Computed values

Crystal; Case; Theory; Remark; Upper bound on log10 k_HPL at 100 °C (k in cm³/molecule/s); Upper bound on log10 k_HPL at 200 °C (k in cm³/molecule/s); Upper bound on log10 k_HPL at 300 °C (k in cm³/molecule/s); Upper bound on log10 k_HPL at 400 °C (k in cm³/molecule/s)
gas-phase reaction Al(CH3CH(CH3)O)(CH3)2 + Si(NH2)(OSiH3)3 → Al(NHSi(OSiH3)3)(CH3)2 + CH3CH(CH3)OH; "second reactant: a molecular model of an amino group on oxide; surface modeled: silicon oxynitride"; collision-limit rate theory on ωB97M-V//ωB97X-D3(BJ); "not checked against measurements; no saddle was found, and the real rate may be far lower; the pair has a much lower bound form, so the molecule may stay on the site instead; the new group bends back onto the metal, which a surface may not allow"; -15.7; -14.7; -14.1; -13.6